r2SCANh predicts that 6H-perovskite Ba₃ZnSb₂O₉ has a net magnetic moment μ of 0.00 μB/atom.